First-principles data

UB2 in P6/mmm by r2SCAN meta-GGA → crystal density 12.90 g cm⁻³, energy relative to competing phases -128 meV per atom, E_coh per atom 6.55 eV atom⁻¹, electronic density of states at the Fermi level N(EF) 0.66 per eV per atom; vs experimental value: density = 12.82 g/cm³, cohesive energy = 6.22 eV per atom (derived from the formation enthalpy)